Calculated properties

ωB97M-V//r²SCAN+rVV10 run on fluorinated m-ZrO2(-111) with 18.0 F/nm², reaction Zr* + 4 F* + 2 CF3COOH(g) → Zr vacancy + ZrF2(CF3COO)2(g) + 2 HF(g) at a top Zr atom (originally bonded to 6 F; already out on the surface, 6.4 Å from its lattice site), in a rebuilt form of the surface, 1.33 nm² cell (remark: r2SCAN+rVV10 missed its lab check on which materials etch; the surface has many rebuilt forms, and lower ones may exist; the surface is metastable, as it has a lower form) finished: overall reaction energy, normalised to the number of atoms removed = 2.94 eV
ωB97X-D3(BJ) run on vapor-phase oxidative addition (OA) step Mo(C6H6)(CO)2 + CH3OH → MoH(C6H6)(CH3O)(CO)2 finished: ΔS‡(298 K, 1 bar) relative to separated reactants on the singlet surface = -164.9 J/(mol K), change in zero-point energy on going from the free reactants to the singlet transition state = -9.3 kJ/mol
r²SCAN+rVV10 run on a shorted capacitor of wurtzite AlN (0001) between Al(111) electrodes, 8 cation planes thick, fcc Al strained to fit the film, abrupt single-domain model, polarized from bottom to top, with one N vacancy in the layer of cation plane 3 from the bottom, one per 58 Å², neutral cell, planes counted from the interface that the polarization points away from (remark: not checked against measurements; an electrode reconstructed) finished: out-of-plane polar shift between the cation and anion sublattices at cation layer 1 = 0.51 Å, out-of-plane polar shift between the cation and anion sublattices at cation layer 2 = 0.50 Å, out-of-plane polar shift between the cation and anion sublattices at cation layer 3 = 0.59 Å, out-of-plane polar shift between the cation and anion sublattices at cation layer 4 = 0.60 Å, out-of-plane polar shift between the cation and anion sublattices at cation layer 5 = 0.61 Å, out-of-plane polar shift between the cation and anion sublattices at cation layer 6 = 0.61 Å
rev-vdW-DF2 run on zinc-blende ZnS(110), with one H2S for each top Zn, a third of them split into SH and H, band of the S-H stretch of weakly hydrogen-bonded SH2 bonded to Zn (one mode per cell) at the reacting site after the step S-H* + HfCl4 → S-HfCl3* + HCl, 1.2 nm² cell (remark: the product may have lower forms) finished: harm. freq. = 2315 cm-1
rev-vdW-DF2 run on bare rutile SnO2(110), ordered monolayer of the carboxylic acid C12H24O3 (R-COOH → RCOO* + H*, R = 11-hydroxyundecyl, H* on a surface anion), 2.33 molecules per nm², 1 per cell (remark: this kind of calculation missed its lab check; sensitive to the slab's thickness; such changes were mostly too negative) finished: work function change upon coating (vacuum level shift, no band bending) = -1.79 eV
HSE06 on r²SCAN geometries run on In-Zn-O in the amorphous phase (In:Zn at. ratio 5:1), O atom (bonded to 4 In; to 3 In without the defect; 3.73 Å from the defect) at an O vacancy (charge +2; the missing O was bonded to 3 In; nearest metals In at 2.1 Å, In at 2.1 Å, In at 2.7 Å, Zn at 3.0 Å and In at 3.8 Å) (remark: such values missed their lab check; a learned potential made the glass) finished: nuclear quadrupole coupling constant C_Q of ¹⁷O = -1.90 MHz
PBEsol ΔSCF on r²SCAN+rVV10 geometries run on non-crystalline Al2O3 carrying 7.2 OH per nm² of surface, surface Al atom (bonded to 4 O, and to O of the adsorbate; 1.7 Å below the adsorbate-free surface's top heavy atom) beside intact adsorbed Hf(OtBu)4, coverage 0.45 per nm² (remark: its lab check passed, but had no case like this; one small patch, and a learned potential made the glass; the surface is metastable, as it has a lower form; partly dissociated, with a bond stretched by over 18%; its calibration, in a metal, may not carry over; a bond of the surface opens) finished: Al 2p3/2 BE (vs. E_vac of the adsorbate-free surface, one-point calibration to experiment) = 79.32 eV
hybrid DFT (HSE06) run on C dangling bond (backed by three C, a C on a Si site of the top layer) with added SH near the interface of SiO2 on the polar faces of 4H-SiC (model 4), 1.1 Å into the 4H-SiC from interface 1, the Si face, (0001), of 4H-SiC against SiO2 (remark: one site in one model; its depth differs with its charge; this method missed its lab check) finished: A_iso(33S) of the atom with the highest spin population, q = +1 = 33.4 MHz
r²SCAN+rVV10 run on polar orthorhombic (Pca21) ZrO2 with Lu on 6.25% of the cation sites and compensating vacancies on 1.56% of the O sites, clamped to the polar phase's (111) plane at +2% biaxial strain, in its own lowest orientation, one quasi-random Zr30Lu2O63 cell (remark: not checked against measurements) finished: min(a_pc, b_pc, c_pc) = 5.112 Å, intermediate pseudocubic lattice parameter = 5.140 Å, longest pseudocubic lattice parameter = 5.314 Å
HISS + transition-state theory with a kT/h prefactor run on a Si dangling bond (backed by three Si) near the interface of HfO2 on Si(001), 0.6 Å into the Si from interface 1, the upper (001) face of Si against HfO2, total charge 0, reaction: Si-H + H′2 → Si-H′ + HH′ (remark: one path at one site in one model; an end point may not be fully relaxed; more than one step, with one saddle converged; the same calculation in HSE06 missed its lab check) finished: log10(k_f/s⁻¹) with zero-point energy correction at 125 °C = -16.7, log10(k_f/s⁻¹) with zero-point energy correction at 400 °C = -4.4, log10 of the reverse-reaction rate per second with zero-point vibrational energy correction, 125 °C = -15.9, log10 of the reverse-reaction rate per second with zero-point vibrational energy correction, 400 °C = -3.9
HSE06 on r²SCAN geometries run on amorphous InGaZnO_x (In/Ga/Zn molar ratio 10/1/1), O atom (bonded to 2 In, 1 Ga and 1 Zn; 2.52 Å from the defect) at an O vacancy holding two H (charge 0; as two H on metals; the missing O was bonded to 2 In and 1 Ga; nearest metals In at 1.8 Å, In at 2.1 Å, Ga at 2.9 Å, In at 3.2 Å and In at 3.5 Å) (remark: such values missed their lab check; a learned potential made the glass) finished: nuclear quadrupole coupling constant C_Q of ¹⁷O = 3.11 MHz
B3LYP-D4/C-PCM run on the first transition state in the aqueous cleavage of the Si-Si bond of SiH2-Si on an edge of a ten-atom cage cut from silicon and capped with H, as on a (100) face (a cluster model of silicon) by F⁻ with NH4⁺, 3 further explicit waters, etchant at 1 mol/L, its parts already together, associative path; at this point: Si-F forms finished: internuclear distance of the scissile Si–Si bond to the leaving group = 2.350 Å, modulus of the imaginary frequency ω_i = 91 cm-1, Si···F distance for the bond being formed = 2.113 Å, angle θ between the incipient bond and the bond to the leaving group (LG) = 86 deg
DD-PBE0 on r²SCAN geometries run on an extra Fe atom in hydrogenated amorphous silicon carbonitride (SiCN:H) with 39% H, charge +1, Fermi level at mid-gap, mean over cells' lowest sites (remark: not checked against measurements; the glass is a bond-switching model; the glass settled further in some cells) finished: E_sol (ref. free Fe atom) = -1.22 eV
DFT (r2SCAN) run on Zr at the Ir(111)/β-Si3N4(0001) coincidence interface, one solute atom per 1.60 nm², matched at 25:3 surface cells, rotated by 30°, Si3N4 strained by 3.2% and 3.2% (remark: this method missed its lab check; an idealized interface, with no sites tried inside the Si3N4; the fracture surfaces are metastable; includes a transfer of charge that parted faces wouldn't have) finished: Δ(2γ_int) per solute atom in the Rice-Wang model, solute on the Si3N4 fracture surface (negative = embrittling) = 2.56 eV, change in interfacial work of separation ΔW_sep per area, solute on the Si3N4 side after fracture = 0.26 J m⁻²
RPBE on rescaled r²SCAN geometries run on NiSi (Pnma, No. 62), isolated 1.11 nm thick (001) slab, 16 atomic layers, both faces Si-terminated and cut 0.59 Å above the next Ni layer, with 5.9 H atoms/nm² adsorbed in an ordered layer on the top face, 300 K, current along [100] (remark: not checked against measurements) finished: width-normalized ballistic conductance at ΔE_F = -0.2 eV = 5.17 G₀/nm, width-normalized ballistic conductance at ΔE_F = -0.1 eV = 5.24 G₀/nm, width-normalized ballistic conductance at ΔE_F = +0.1 eV = 5.94 G₀/nm, width-normalized ballistic conductance at ΔE_F = +0.2 eV = 6.18 G₀/nm
hybrid DFT (HSE06) run on oxygen vacancy near the a-La2O3/a-SiO2 interface, 4.4 Å into the amorphous SiO2 from interface 1, at a site bonded to 2 Si (remark: one site in one model; includes a wider rearrangement of the stack; not converged with the cell's size; an unsure charge correction; this method missed its lab check; includes rebonding) finished: mass-weighted distortion ΔQ (+1/0) = 30.5 amu^½ Å
r²SCAN ΔSCF on r²SCAN+rVV10 geometries run on pristine Ir(111), Zr atom (bonded to 4 N, and to 2 Ir of the surface) of intact adsorbed Zr(NEtMe)4, coverage 0.63 per nm² (remark: its lab check passed, but had no case like this; its calibration, in a metal, may not carry over; less sure for a transition metal in a compound) finished: Zr 3d5/2 binding energy (referenced to the Fermi level, calibrated to one measured line) = 180.15 eV
r²SCAN+rVV10 on r²SCAN geometries run on an extra Sn atom in porous organosilicate glass (SiCOH) with two methyl groups to three Si, charge +2, Fermi level at mid-gap, mean over cells' lowest sites (remark: not checked against measurements; the glass is a bond-switching model) finished: solution energy relative to bulk Sn = 3.83 eV, E_sol (ref. free Sn atom) = 0.44 eV
ωB97X-D3(BJ) run on the transition state of the gas-phase oxidative addition Ru(CH3)Cp(CO) + CH3OH → RuH(CH3O)(CH3)Cp(CO), singlet path finished: modulus of the imaginary frequency ω‡ = 973 cm-1, Hirshfeld partial charge summed over the first reactant's atoms = 0.22 e
DFT (r2SCAN) run on Ti2CN (I41/amd, No. 141), diffusion of interstitial Pd, an ordered alloy finished: Bader charge on Pd at the saddle point = -0.08 e, m_Pd at the TS = 0 Bohr magnetons, defect relaxation volume in the saddle-point configuration = 25.0 Å³, minimum Pd-N distance at the transition state = 1.91 Å, minimum Pd-C distance at the transition state = 1.94 Å, minimum Pd-Ti distance at the transition state = 2.07 Å
DD-RSH-CAM run on luzonite Ga3AlAs4 (P-43m), interstitial Pd, an ordered alloy (remark: a lower state may be missing; this method missed its lab check) finished: highest stable charge state = 1 e, lowest stable defect charge state = 0.00 e
RPBE//rev-vdW-DF2 run on the reaction MoH2Cp2* → MoH2(Cp)* + (Cp)* on Mo(111) (remark: an adsorbate's ring lies on the surface, and has nearly left its metal; the barrier may be far too high, as the path may not begin at the reactant's lowest pose; it probably has a faster way to split; no saddle, as the path falls straight to the products) finished: proposed-path barrier height above the adsorbed initial state = 1.11 eV
optB88-vdW on rev-vdW-DF2 geometries run on bare (110) surface of RuO2, ordered monolayer of the thiol C4H10S (R-SH → RS* + H*, R = butyl, H* on a surface anion), 3.4 molecules per nm², 2 per cell (remark: this kind of calculation missed its lab check; r2SCAN+rVV10's magnetism here may be an artefact; such changes were mostly too negative; noisy by about 0.05 eV; without spin, though the layer may be magnetic) finished: work function shift ΔΦ on coating = -0.82 eV
r²SCAN-D4//ωB97X-D3(BJ) run on the gas-phase dissociative ionization e⁻ + PtMe3(NH2) → PtMe3 + NH2⁺ + 2 e⁻ (remark: not checked against measurements) finished: thermodynamic threshold energy at 0 K = 13.54 eV
hybrid DFT (HSE06) run on β-Si3N4, Se at the N position, charge -2, spin 1/2, on the N site with 3 Si at a mean 1.74 Å, about C1 symmetry, nucleus: N with 3 Si at 1.71 to 1.79 Å, 1.79 Å from the atom with the most spin (remark: this charge is never the stable one) finished: PAW-sphere p spin population of the atom = 0.035 electrons
optB88-vdW//rev-vdW-DF2 run on reaction H2* → 2 H* on Si-terminated C54-TiSi2(111) precovered with 17.6 H per nm², 1.36 nm² cell (remark: not checked against measurements; the surface itself rearranges; the layer has a lower arrangement that the search missed; the search may have missed a lower arrangement of the layer; may include a further rebuilding of the surface) finished: ΔE_r (each adsorbed species calculated separately) = -0.34 eV
G0W0@ωB97X-D3(BJ)//ωB97X-D3(BJ) run on gaseous BH2(SiH3), name: (silyl)borane finished: electron binding energy of occupied level 1, numbered downward from the highest with degenerate levels taken together = 11.1 eV, electron binding energy of occupied level 2, numbered downward from the highest with degenerate levels taken together = 12.3 eV, electron binding energy of occupied level 3, numbered downward from the highest with degenerate levels taken together = 12.7 eV, electron binding energy of occupied level 4, numbered downward from the highest with degenerate levels taken together = 13.5 eV, electron binding energy of occupied level 5, numbered downward from the highest with degenerate levels taken together = 16.8 eV, electron binding energy of occupied level 6, numbered downward from the highest with degenerate levels taken together = 18.7 eV
ωB97M-V//ωB97X-D3(BJ) run on gas-phase dissociation LaH(OiPr)2⁻ → LaH(OiPr)⁻ + OiPr (remark: not checked against measurements) finished: dissociation energy D_0 = 4.71 eV
HSE06 on r²SCAN geometries run on amorphous InGaZnO_x (In/Ga/Zn molar ratio 1/3/2), O atom (neighbours Ga at 1.84 Å (which has 3 O), Ga at 1.89 Å (4 O), Zn at 2.01 Å (4 O); 1.87 Å from the defect) at an O vacancy with one H 3.8 Å away (charge -1; as H on metal; the missing O was bonded to 3 Ga; the metals nearest to the vacant site are Ga at 1.4 Å, In at 2.1 Å, Zn at 2.4 Å, Ga at 3.3 Å and Ga at 3.4 Å) (remark: such values missed their lab check; a learned potential made the glass; metals trap two of the electrons, and in HSE06 such forms are almost never as stable as charge +1; the sign means little, as η is near 1) finished: nuclear quadrupole coupling constant C_Q of ¹⁷O = 4.43 MHz, η_Q = 0.94
DFT (r2SCAN) run on interstitial Al at the Σ5 (210)[001] symmetric tilt grain boundary in rock-salt TiN, one solute atom per 0.80 nm² (remark: not checked against measurements) finished: E_seg at the most stable site, relative to a bulk TiN interstitial site (negative = bound) = -7.36 eV
a collision-limit estimate on r²SCAN-D4//PBE0-D3(BJ) run on gas-phase reaction MnCp(CO)2(CNMe) → MnCp(CO)(CNMe) + CO, CNMe: methyl isocyanide (remark: not checked against measurements) finished: log₁₀ of the upper-bound high-pressure-limit rate coefficient in s⁻¹ at 300 °C = -1.5, log₁₀ of the upper-bound high-pressure-limit rate coefficient in s⁻¹ at 400 °C = 1.6
HSE06 on r²SCAN geometries run on In-Ga-O in the amorphous phase (In:Ga at. ratio 1:5), Ga atom (bonded to 4 O; 2.96 Å from the defect) at an O vacancy holding one H (charge -1; as H on metal; the missing O was bonded to 1 In and 2 Ga; nearest metals Ga at 1.7 Å, In at 1.9 Å, Ga at 2.1 Å, Ga at 3.1 Å and Ga at 3.6 Å) (remark: such values missed their lab check; a learned potential made the glass; metals trap two of the electrons, and in HSE06 such forms are almost never as stable as charge +1; the sign means little, as η is near 1) finished: ⁷¹Ga quadrupole coupling constant (C_Q) = 15.8 MHz